First-principles data

When TlAcI [R-3m] is calculated with r2SCAN+rVV10, the in-plane (ab) electron effective mass is 0.49 m_0 and the electron m* (∥ c) is 0.69 m_0. When Cu1 Ni1 Zn2 [Pmmn] is calculated with r²SCAN, the Ni 3d orbital occupancy per atom is 9.1, the Ni 3d-band center vs. EF (occupied states) is -1.70 eV, the Cu 3d orbital occupancy per atom is 9.8, the Cu 3d-band center vs. EF (occupied states) is -3.43 eV, the Zn 3d orbital occupancy per atom is 10 and the Zn 3d-band center vs. EF (occupied states) is -7.64 eV.